Computed values

Crystal & Space group & System & Functional & Remark & Result \\
\hline
Cs2KYH4F2 & I4/mmm & - & r²SCAN & - & mass per unit volume 3.33 g/cm³; E_hull (compound itself excluded from the hull) 30 meV per atom; energy of cohesion 3.21 eV atom⁻¹ \\
MgPdTe & F-43m & - & r²SCAN & - & mass per unit volume 6.67 g/cm³; E_hull (compound itself excluded from the hull) 38 meV per atom; energy of cohesion 3.44 eV atom⁻¹; total DOS at the Fermi energy 0.03 per eV per atom \\
AgCoP2S6 & C2 & - & r2SCAN+rVV10 & - & heat of formation -0.29 eV atom⁻¹ \\
K4Na2(O2)3 & Pbca & - & HSE06+D3 & - & theoretical minimum direct energy gap 4.33 eV; mass per unit volume 2.58 g/cm³; E_hull (compound itself excluded from the hull) 37 meV per atom \\
BeAlB3O7 & C222_1 & - & HSE & - & net spin moment 0.00 Bohr magnetons per atom \\
Ag3SiO4 & P-43n & - & r²SCAN & - & bulk modulus B 110 GPa \\
Mg2Si5N8 & Cc & - & HSE & - & net spin moment 0.00 Bohr magnetons per atom \\
Ba2ZnNiO5 & P-6m2 & - & r2SCAN+U & - & mass per unit volume 5.82 g/cm³; E_hull (compound itself excluded from the hull) 96 meV per atom \\
Li3VO4 & I-43m & - & r2SCAN+U & - & heat of formation -2.43 eV atom⁻¹ \\
Sc2MnCo3 & R-3m & - & r²SCAN & - & mass per unit volume 6.18 g/cm³; E_hull (compound itself excluded from the hull) 7 meV per atom; energy of cohesion 4.52 eV atom⁻¹; total DOS at the Fermi energy 0.68 per eV per atom \\
Zr8N5 & P-4m2 & (100) surface & r²SCAN & - & ΔE_F* (r2SCAN) -2.83 eV \\
Co4N & Pm-3m & - & r²SCAN & - & atomic volume 10.2 Å³/atom \\
Hf24In7Ga8B24 & P321 & (0001) surface & r²SCAN & - & r2SCAN-calculated energy of nondissociative adsorption of H2O -0.26 eV \\
MgTi4N5 & Immm & (010) surface & r²SCAN & - & WF 2.75 eV \\
TaWCoNiB2 & Pmn21 & (001) surface, no spin & r²SCAN & - & surface energy per unit area 3.60 J/m^2 \\
TiGeSi & Cmcm & (010) surface & r²SCAN & on (010), O next to Ge, H to Ge and Ti & dissociative adsorption barrier of gas-phase H2O (r2SCAN) 0.88 eV; dissociation barrier of adsorbed H2O (r2SCAN) 1.17 eV; r2SCAN transition-state energy for H2O dissociation 0.88 eV \\
TiSn4Ge3O12 & I-42d & - & r²SCAN & - & ε∞ (r2SCAN) 4.15 \\
IrB & Cmcm & - & GGA-PBEsol & - & shear modulus G 84 GPa; Young's modulus 216 GPa \\
Se5S & C2 & (110) surface & r2SCAN+rVV10 & - & surface energy per unit area 0.17 J/m^2 \\
Ga7TcSi8O28 & P2 & - & r²SCAN & - & mass per unit volume 4.53 g/cm³; E_hull (compound itself excluded from the hull) 89 meV per atom; energy of cohesion 5.72 eV atom⁻¹ \\
Ba8Zn4TaW3O24 & Pm-3m & neutral vacancy on the O sublattice & r²SCAN & - & net moment change per monovacancy (ΔM_vac) 0.00 μ_B \\
Mg2IrO4 & Imma & - & r²SCAN & - & net spin moment 0.00 Bohr magnetons per atom \\
KPtVO4 & C2/m & (001) surface, slab: large & the study of adsorption in HSE06+D4 (starting from r2SCAN+rVV10's structures) & - & hydrogen adsorption energy E_ads at the HSE06-D4 level 0.16 eV \\
Ni7Zn6Ge2 & R-3m & - & r²SCAN & - & shear modulus G 44 GPa; Young's modulus 119 GPa \\